First-principles data

With DFT-PBE, we obtain for Ni2CuSn intermetallic (Ama2, #40) (remark: doubtful: it includes the strain energy of another functional's geometry) a formation energy per atom of 0.0 eV atom⁻¹.

With PET-OMat-S (machine-learned potential), we obtain for InAuCuSb (P3m1) a formation energy per atom of -0.1 eV atom⁻¹.

Calculations on Hf2TiZrO8 (P-42m) with MS2 yield a formation energy per atom of -3.5 eV atom⁻¹.

With DFT-PBEsol, we obtain for Al2 Ga4 In1 N8 Y1 (Cm, #8) a formation energy per atom of -0.8 eV atom⁻¹.

Calculations on ordered Ge0.5Si0.5O2 (P2_1, #4) with DFT-r2SCAN yield a formation energy per atom of -2.4 eV atom⁻¹.

Calculations on the palladium nickel silicide PdNiSi2 (Pmn2_1, #31) with DFT (LDA) (remark: doubtful: it includes the strain energy of another functional's geometry) yield a formation energy per atom of -0.6 eV atom⁻¹.

Calculations on PbGeSe2 (Pmn21) with rVV10 yield a formation energy per atom of -0.4 eV atom⁻¹.

Calculations on the barium magnesium silicide BaMgSi (P4/nmm, #129) with DFT-r2SCAN yield a formation energy per atom of -0.5 eV atom⁻¹.